Simulation summary

| crystal | space group | case | functional | remark | work function [eV] |
|---|---|---|---|---|---|
| Al6Co5Fe(010) slab | No. 65 | 18.0 Å slab | HSE06 | - | 4.64 |
| GaRu4Ti5(110) slab | No. 123 | 4.3 Å slab | r2SCAN | - | 4.36 |
| AlRh2Ti(100) slab | No. 139 | 4.1 Å slab | HSE06 | - | 4.38 |
| ordered Sn0.5Ge0.5Se | - | Br-on-Se substitution (next to 2 Ge and 1 Sn) in a sheet, substituted fraction x = 1/16 | PBEsol | doubtful | 3.74 |